Computed values

At the DFT (r2SCAN) level, B2NAs (P-3m1) (on the lattice of B2NP) shows a density of states within about 0.2 eV of the Fermi level of 0.241 states/eV per atom and a mean Fermi velocity of 11.18 10⁵ m/s.
According to DFT (PBEsol), In3BP4 (P-43m) (pressurized to 2 GPa) (remark: doubtful) has a hole mass (harmonic mean over directions) of 0.454 m_e.
At the PBE+D3(BJ) level, β-NaFeO2-type magnesium silicon nitride (uniaxial ε_[010] = +2.4%, ε⊥ = 0) shows an energy relative to the unstrained cell of 5.725 meV/atom and a uniaxial stress, positive in tension of 7.244 GPa.
According to DFT (PBE), Nb4AsP3 (C2) (+2.25% equibiaxial strain in (010)) (remark: doubtful) has a density of states within about 0.2 eV of the Fermi level of 0.139 states/eV per atom.
At the DFT (PBEsol) level, Hf2ZrSiO8 (I-4m2) (+1.5% biaxial strain in the (001) plane, other dimensions held) shows an energy relative to the unstrained cell of 6.992 meV/atom and a mean in-plane stress, positive in tension of 6.299 GPa.
At the DFT (LDA) level, zirconium monosulfide (ZrS) (P4/nmm) (-2.25% (001) biaxial strain, out-of-plane dimension fixed) shows a density of states within about 0.2 eV of the Fermi level of 0.634 states/eV per atom, an energy relative to the unstrained cell of 22.82 meV/atom and a mean in-plane stress, positive in tension of -9.753 GPa.
According to DFT (PBEsol), Na2TaNbO6 (C2) has a calculated band gap of 3.91 eV.
At the HSE06@PBE level, aluminum orthotantalate (AlTaO4) (P-4m2) shows a calculated smallest direct gap of 5.099 eV.
According to DFT (PBEsol), CuAl2-type chromium diantimonide (I4/mcm) ((110)-layered antiferromagnetic order) has a density of 8.470 g/cm³ and a mean distance to the nearest neighbour of 2.790 Å. Experiment gives CrSb2 (loellingite, Pnnm) a density of 7.24 g/cm³.
According to DFT (PBE), MgLa2MoO6 (R-3) (remark: doubtful) has a largest spin moment on one atom of 0.989 μB.
At the SCAN level, an atomically thin sheet of PbSnI4 shows an electron affinity of 3.96 eV.
According to PW91, MoSeO4 (P2/m) (at 7.5 GPa) has a density of states within about 0.4 eV of the Fermi level of 0.370 states/eV per atom and a largest spin moment on one atom of 1.053 μB.